Calculated properties

[r²SCAN] 4H-silicon carbide, defect pair of a Cl atom occupying a C lattice site and F at an interstitial site, at the h site of C, total magnetic moment 1 μ_B for q = +1 and 0 μ_B for q = 0 (remark: depends on the cell's size; from an extrapolated curve; such barriers missed their lab check, and real ones can be far lower): classical activation energy for hole capture at charge 0, from the CC diagram = 1.49 eV
[DD-r2SCAN] monoclinic ZrO2 (P21/c), Au on Zr's site, net spin 1 μB at charge -2 and 0 μB at charge -3, in a metastable form at charge -3 (remark: such barriers missed their lab check, and real ones can be far lower): classical electron-capture energy barrier from the crossing of the configuration-coordinate curves, initial charge -2 = 0.12 eV, Marcus barrier for conduction-band electron capture by the -2 charge state = 0.04 eV
[r²SCAN] bixbyite indium(III) oxide (Ia-3), defect pair of a Mg atom occupying an In lattice site and an In vacancy, first In site 6-coordinate by O, mean 2.18 Å, second In site 6-coordinate by O, mean 2.19 Å, spin-only moments 0 μB (charge -2) and 1 μB (charge -3), charge -2 in a higher-lying local minimum (remark: one charge is never the lowest (negative U); a lower electronic state was found; the pair isn't bound at some charges; one vibration describes it poorly; the host also self-traps holes; such barriers missed their lab check, and real ones can be far lower): classical activation energy for hole capture at charge -3, from the CC diagram = 0.03 eV
[DD-r2SCAN] rutile germania (P42/mnm), Co atom occupying a Ge lattice site, N↑ − N↓ equivalent to 2 μB at q = -1 and 3 μB at q = -2, higher-lying local minimum at q = -1 (remark: a lower electronic state was found; from an extrapolated curve; such barriers missed their lab check, and real ones can be far lower): classical activation energy for hole capture at charge -2, from the CC diagram = 0.87 eV